Task: estimate the PBEsol result for cubic Mo2NbTi (space group F-43m, cubic) (cell parameters taken from NbWMo2).
Answer: intrinsic resistivity at 300 K 11.4 μΩ cm

Task: estimate the r2SCAN result for tetragonal CdHg2Te3 (space group I-4m2, tetragonal).
Answer: lattice constant a 4.651 angstrom, c lattice constant 19.65 angstrom, ρ 7.003 g/cm^3 and average nearest-neighbor distance ⟨dNN⟩ 2.842 angstrom

Q: What does LDA give for cubic SrF2 (space group Fm-3m)?
A: The computed electronic band gap is 6.57 eV.

Task: estimate the HSE06 result for tetragonal ordered Sn0.5Si0.5O2 (space group I-4, tetragonal).
Answer: lattice constant a 5.315 angstrom, c lattice constant 7.834 angstrom, ρ 3.163 g/cm^3 and average nearest-neighbor distance ⟨dNN⟩ 1.672 angstrom